First-principles data

Compound  Space group  Theory  Result
AcK2N4Re  I-4  r²SCAN  field gradient Vzz (Ac) 46.9 ×10²¹ V/m²; field gradient's asymmetry (Ac) 0.00; field gradient Vzz (Re) 11.0 ×10²¹ V/m²; field gradient's asymmetry (Re) 0.00; quadrupole coupling size (Re) 517 MHz; highest NQR line (Re) 155 MHz
hexagonal zinc sulfide  -  r²SCAN  field gradient Vzz (Zn) 0.035 ×10²¹ V/m²; field gradient's asymmetry (Zn) 0.00; quadrupole coupling size (Zn) 0.103 MHz; highest NQR line (Zn) 0.031 MHz; field gradient Vzz (S) 0.30 ×10²¹ V/m²; field gradient's asymmetry (S) 0.00